Computed values

According to r2SCAN, an H atom (of a hydroxyl; nearest O at 0.974 and 2.02 Å; its O has Ga at 2.02 Å (which has 5 O), Zn at 2.07 Å (5 O), In at 2.23 Å (5 O)) at interstitial H (charge +1; as a hydroxyl; nearest metals Zn at 2.6 Å, Ga at 2.7 Å, In at 2.7 Å, Zn at 2.7 Å and Zn at 2.8 Å) in a-InGaZnO4 obtained at a quenching rate of 270 K ps⁻¹ (remark: such values missed their lab check, which had only other elements; a learned potential made the glass) has a quadrupole coupling C_Q of ²H of 0.271 MHz and a field-gradient asymmetry η of 0.00.